* 6-atom Fe cluster on bare Ti-terminated TiN(111), most stable structure located, not reacted with the substrate: r2SCAN+rVV10 (remark: this method missed its lab check; the slab's magnetism may be an artefact; its magnetic state differs between methods) energy gain per atom on clustering of isolated adatoms (positive if clustering is favourable) 0.41 eV, ΔE for detaching one adatom to infinite separation on the surface 0.55 eV, ΔE per atom relative to bulk metal 0.53 eV, average binding energy per atom of the supported cluster, free-atom reference (positive = bound) 4.36 eV, fragmentation energy into adsorbed clusters of 4 and 2 atoms 0.85 eV, fragmentation energy into adsorbed clusters of 3 and 3 atoms 0.62 eV
* 2-atom Co cluster on Ru(0001), with a full layer of H in fcc hollows, lowest-energy configuration found, surface reaction allowed: r2SCAN+rVV10 (remark: this method missed its lab check; it reacts with the surface, and a lower structure may well be missing) energy gain per atom on clustering of isolated adatoms (positive if clustering is favourable) 0.65 eV, average binding energy per atom of the supported cluster, free-atom reference (positive = bound) 3.81 eV
* 3-atom Mo cluster on hydroxylated monoclinic HfO2(-111), with 2.3 terminal OH and 2.3 bridging OH per nm², most stable structure located, not reacted with the substrate: rev-vdW-DF2 (remark: the same calculation in r2SCAN+rVV10 missed its lab check) energy gain per atom on clustering of isolated adatoms (positive if clustering is favourable) 1.91 eV, ΔE for detaching one adatom to infinite separation on the surface 2.60 eV, ΔE per atom relative to bulk metal 3.03 eV, average binding energy per atom of the supported cluster, free-atom reference (positive = bound) 3.72 eV
* a 6-atom Mo cluster on bare C54-TiSi2(001), lowest form found, unreacted with the surface: PBEsol (remark: the same calculation in r2SCAN+rVV10 missed its lab check; rests on an intact structure that is metastable against reacting with the surface; the thin slab distorts; the surface is metastable, as it has a lower form) energy gain per atom on clustering of isolated adatoms (positive if clustering is favourable) 0.86 eV, ΔE for detaching one adatom to infinite separation on the surface 0.72 eV, ΔE per atom relative to bulk metal 1.24 eV, average binding energy per atom of the supported cluster, free-atom reference (positive = bound) 5.88 eV, fragmentation energy into adsorbed clusters of 4 and 2 atoms 0.77 eV, fragmentation energy into adsorbed clusters of 3 and 3 atoms 1.60 eV
* 5-atom Mo cluster on a free-standing MoS2 monolayer with 1/16 of the top-layer S atoms removed, most stable structure located, not reacted with the substrate: PBEsol (remark: the same calculation in r2SCAN+rVV10 missed its lab check; each separated part has a vacancy of its own) energy gain per atom on clustering of isolated adatoms (positive if clustering is favourable) 0.53 eV
* adsorbed tin cluster of 3 atoms on clean distorted cubic TaN(100), most stable structure located, not reacted with the substrate: r2SCAN+rVV10 (remark: this method missed its lab check; the slab's magnetism may be an artefact; a soft, vacancy-free slab, unlike the real crystal) energy gain per atom on clustering of isolated adatoms (positive if clustering is favourable) -0.08 eV, ΔE for detaching one adatom to infinite separation on the surface -0.19 eV, average binding energy per atom of the supported cluster, free-atom reference (positive = bound) 3.47 eV
* a 6-atom Ir cluster on α-cristobalite SiO2(101) with 4.9 Si-CH3 per nm², lowest form found, unreacted with the surface: HSE06+D3(BJ)//r2SCAN+rVV10 (remark: the same calculation in r2SCAN+rVV10 missed its lab check; rests on an intact structure that is metastable against reacting with the surface) energy gain per atom on clustering of isolated adatoms (positive if clustering is favourable) 3.12 eV, average binding energy per atom of the supported cluster, free-atom reference (positive = bound) 3.69 eV, fragmentation energy into adsorbed clusters of 4 and 2 atoms 4.28 eV
* cluster of 4 copper atoms on the molybdenum (110) surface with half a monolayer of oxygen ordered (2×1) in threefold hollow sites, most stable structure located, not reacted with the substrate: r2SCAN+rVV10 (remark: this method missed its lab check; a larger cell may hold a lower, longer shape) energy gain per atom on clustering of isolated adatoms (positive if clustering is favourable) 0.30 eV, ΔE for detaching one adatom to infinite separation on the surface 0.36 eV, ΔE per atom relative to bulk metal 0.83 eV, average binding energy per atom of the supported cluster, free-atom reference (positive = bound) 3.31 eV
* a 4-atom Al cluster on bare α-Al2O3(0001), lowest form found, unreacted with the surface: PBEsol (remark: the same calculation in r2SCAN+rVV10 missed its lab check) energy gain per atom on clustering of isolated adatoms (positive if clustering is favourable) 0.45 eV, ΔE for detaching one adatom to infinite separation on the surface 0.91 eV, ΔE per atom relative to bulk metal 0.62 eV, average binding energy per atom of the supported cluster, free-atom reference (positive = bound) 3.19 eV, fragmentation energy into adsorbed clusters of 2 and 2 atoms 1.58 eV
* cluster of 4 Rh atoms on a 1L h-BN sheet, most stable structure located, not reacted with the substrate: rev-vdW-DF2 (remark: the same calculation in r2SCAN+rVV10 missed its lab check) energy gain per atom on clustering of isolated adatoms (positive if clustering is favourable) 1.87 eV, ΔE for detaching one adatom to infinite separation on the surface 3.30 eV, ΔE per atom relative to bulk metal 2.89 eV, average binding energy per atom of the supported cluster, free-atom reference (positive = bound) 3.22 eV, fragmentation energy into adsorbed clusters of 2 and 2 atoms 3.78 eV
* cluster of 5 copper atoms on the tungsten (110) surface with half a monolayer of oxygen ordered (2×1) in threefold hollow sites, most stable structure located, not reacted with the substrate: RPBE (remark: the same calculation in r2SCAN+rVV10 missed its lab check; a larger cell may hold a lower, longer shape; rests on an intact structure that is metastable against reacting with the surface) energy gain per atom on clustering of isolated adatoms (positive if clustering is favourable) 0.06 eV, ΔE per atom relative to bulk metal 0.66 eV, average binding energy per atom of the supported cluster, free-atom reference (positive = bound) 2.38 eV, fragmentation energy into adsorbed clusters of 3 and 2 atoms -0.51 eV
* cluster of 5 Au atoms on adsorbate-free tetragonal W2N(001) isostructural with β-Mo2N, most stable structure located, not reacted with the substrate: PBEsol (remark: the same calculation in r2SCAN+rVV10 missed its lab check; the surface is metastable, as it has a lower form) energy gain per atom on clustering of isolated adatoms (positive if clustering is favourable) -0.01 eV, ΔE for detaching one adatom to infinite separation on the surface 0.39 eV, ΔE per atom relative to bulk metal -0.45 eV, average binding energy per atom of the supported cluster, free-atom reference (positive = bound) 4.19 eV, fragmentation energy into adsorbed clusters of 3 and 2 atoms 1.79 eV